First-principles data

| Compound | Symmetry | System | Theory | Remark | Result |
|---|---|---|---|---|---|
| BaSr2MoN4 | Pmn21 | P substituting for N (site 1 of 3), 1 in 16 | r2SCAN meta-GGA | - | calculated largest eigenvalue gap in the neighborhood of the Fermi level 2.240 eV; calculated gap between the highest occupied and lowest unoccupied levels 2.240 eV |
| Sr3As2 | Immm | (010) surface, 11.9 Å film | r2SCAN meta-GGA | - | surface energy 0.4 J/m² |
| HfSn3S6Se2 | C2/m | Br substituting for S (next to 3 Sn), 1 in 12 | HSE06 hybrid DFT | - | calculated largest eigenvalue gap in the neighborhood of the Fermi level 0.848 eV; calculated gap between the highest occupied and lowest unoccupied levels 0.000 eV |
| Nb₂Fe | I4/mmm, #139 | - | r2SCAN meta-GGA | - | net magnetic moment μ 0.3 μB per atom |
| hexagonal perovskite RbCoCl3 | P63/mmc | (11-20) surface, 10.4 Å film | DFT (PBEsol) | - | work function φ 5.0 eV |
| Ba4AgZn3 | Pmm2 | neutral Ba vacancy (next to 7 Zn), 32-atom cell | HSE06 hybrid DFT | - | N(E) within ~0.4 eV of EF 0.797 states/eV per atom |
| MgCdSSe (100) surface | Pmn2₁, #31 | 10.4 Å slab | r²SCAN+rVV10 | - | electron affinity 3.7 eV |
| BaAgBiS₃ | P2₁/m, #11 | neutral Ba-on-Bi antisite defect, periodic cell with 24 atoms | HSE06 hybrid DFT | doubtful: a missing or small moment may come from starting with too little spin, or none | calculated largest eigenvalue gap in the neighborhood of the Fermi level 2.050 eV; net μ_spin per cell 0.000 μ_B; largest local spin magnetic moment μ_spin 0.000 μ_B |
| MgNb₂Ir₂ | P4/mbm, #127 | substitutional Hf impurity at the Nb site, site fraction 1/12 | r2SCAN meta-GGA | - | substitution energy -0.7 eV |
| La₂Ir₂Cu | C2/m, #12 | substitutional Hf impurity at the La site, site fraction 1/12 | HSE06 hybrid DFT | - | N(E) within ~0.4 eV of EF 0.462 states/eV per atom |
| IrIn3 | Pnma | (100) surface, 3.7 Å film | DFT (PBEsol) | - | surface energy 0.9 J/m² |
| CsCl-type PdIn | - | substitutional Mg impurity at the In site, site fraction 1/16 | DFT-LDA | - | N(E) within ~0.4 eV of EF 0.355 states/eV per atom |
| MoPtPd | - | (110) film, about 11 Å thick (on the ordered crystal's own axes), with Au for the outermost Pd | DFT-LDA | - | work function φ 5.3 eV |
| BeCd₂Zn₅Te₈ | R3m, #160 | neutral Te-on-Cd antisite defect (site 2 of 2), 48-atom supercell, referenced to the pure elements | MACE-MPA-0 (machine-learned potential) | - | E_form 2.1 eV |
| La₂Ga₂Sn | P4/mbm, #127 | neutral vacancy on the Sn sublattice, periodic cell with 30 atoms | DFT (PBEsol) | - | N(E) within ~0.4 eV of EF 0.733 states/eV per atom |
| BaNiO₂ (100) surface | Cmcm, #63 | 11.3 Å slab | HSE06 hybrid DFT | - | calculated lowest direct band-gap energy E_dir 1.865 eV |